Formula; Space group; System; Method; Remark; Result
TaNbV3; Cm; at 12 GPa; DFT-PBEsol; without LO-TO splitting; highest-frequency Γ mode without LO–TO splitting 253 cm-1
Cu2HgSnSSe3; Cm; -; DFT (LDA); -; Debye characteristic temperature from elastic data 226.6 K
LuScTa2O8; I-4m2, no. 119; -; DFT-r2SCAN; -; directionally averaged hole effective mass (harmonic mean) 1.543 m_e
Cs3TlF4; R3m, no. 160; -; DFT-PBEsol; -; enthalpy of formation -2.42 eV per atom